First-principles data

| crystal | symmetry | system | theory | remark | result |
|---|---|---|---|---|---|
| Sr2HfS4 | I4/mmm | on the lattice of Ba2HfS4 | PBEsol | doubtful | one-third of the trace of the high-frequency dielectric tensor 7.114; long-wavelength index of refraction (isotropic average) 2.667 |
| CsRbK4Te2H2 | I4/mmm | - | r2SCAN | - | one-third of the trace of the high-frequency dielectric tensor 3.624; long-wavelength index of refraction (isotropic average) 1.904; double refraction (ne − no) 0.004 |